GdGaGe2O7 [P2_1/c] by r2SCAN meta-GGA -> avg. Bader vol. (Gd) 14.1 Å3, avg. Bader vol. (Ga) 7.9 Å3, avg. Bader vol. (Ge) 7.8 Å3, avg. Bader vol. (O) 13.7 Å3